Simulation summary

Compound, Symmetry, System, Functional, Density of states within about 0.4 eV of the Fermi level [states/eV per atom]
monoclinic ordered Hf₃Ta₀.₅Nb₀.₅C₄, "C2/m, #12", -, LAK, 0.190
monoclinic Cd₃S₂Se, "P2/m, #10", -1.6% (001) biaxial strain, PBE+rVV10L, 0.094
monoclinic HfTa₂C₃, "C2/m, #12", -, PBEsol, 0.283
hexagonal Hf₄Al₃C₆, "P6₃/mmc, #194", -, r2SCAN, 0.076